r2SCAN+rVV10 run on lithium- and indium-codoped wurtzite ZnO, with 16.7% and 16.7% of cation sites occupied, respectively, relaxed lattice parameters and positions (zero stress), one Zn32Li8In8O48 SQS, no configurational averaging finished: d_mean(Zn), bond length = 1.965 angstrom